DFT results

* tetragonal strontium magnesium tungstate, +0.5% uniaxial strain along [001]: DFT (LDA) mean electron effective mass 1.13 m_e
* chlorargyrite (silver chloride), +3% uniaxial strain along [001], other dimensions held: r2SCAN+D4 calculated band gap 1.38 eV; vs expt.: unstrained AgCl (Fm-3m): band gap = 3.2 eV (298 K)
* NdLaBr4, ultrathin sheet, +6% biaxial strain in its plane: hybrid DFT (HSE06) (remark: doubtful: this k-mesh is coarse for a metal) work function 3.77 eV
* MnCo (#221), -3% biaxial strain in the (111) plane: DFT-PBEsol net magnetic moment 1.98 μB/atom
* Pb4MnS2Te3 (#12), +1% biaxial strain in the (001) plane: DFT-PBEsol net magnetic moment 0.50 μB/atom
* NiAs-type MnSe (P63/mmc), +1% uniaxial strain along [1-100], other dimensions held: DFT-PBEsol calculated band gap 0.00 eV; vs expt.: unstrained MnSe (NaCl type, Fm-3m): band gap = 2.5 eV
* Li2TaNbO6 (#148), +1% uniaxial strain along [11-20]: DFT-PBEsol lattice constant a 5.175 Å, lattice constant c 13.68 Å, density 5.991 g/cm³, mean distance to the nearest neighbour 1.984 Å, shortest distance from Ta to its first shell of neighbours 1.983 Å, longest distance from Ta to its first shell of neighbours 1.987 Å
* ScInSi2O7 (C2): PW91 calculated smallest direct gap 3.492 eV